{"compound": "W2SSe3", "space_group": "P-6m2, hexagonal", "method": "PBE+D3(BJ)", "relative energy E_rel (reference: P3m1 ordering) [meV/atom]": 1.046}
{"compound": "osmium tin sulfide OsSnS", "space_group": "Pmn21, orthorhombic", "method": "DFT-PBEsol", "unit-cell parameter a [angstrom]": 3.054, "cell length b [angstrom]": 5.611, "lattice parameter c [angstrom]": 6.256, "mass per unit volume [g/cm3]": 10.56, "mean nearest-neighbor separation [angstrom]": 2.414}